Simulation summary

At the PBE0-D3(BJ)//ωB97X-D3(BJ) level, gaseous Fe(chd)(CO)3⁺ (doublet, cation of: tricarbonyl(1,3-cyclohexadiene)iron) shows an electronic energy of the quartet relative to the doublet of 0.54 eV.